First-principles data

1. Pt3Pd7 in Amm2: PET-OMat-S (machine-learned potential) bulk modulus 185 GPa